Calculated properties

PBEsol on r2SCAN geometries run on Mo3Si in Pm-3n, dissolved Be, rich limits set by the pure elements or spontaneous vacancies, ignoring other compounds (remark: the same calculation in r2SCAN missed its lab check; this route is in doubt) finished: Mo-rich equilibrium activation enthalpy of diffusion via V_Mo, with its most stable site as the zero of energy = 5.65 eV, Q (V_Mo mechanism, equilibrium, Si-rich, from the most stable site) = 3.28 eV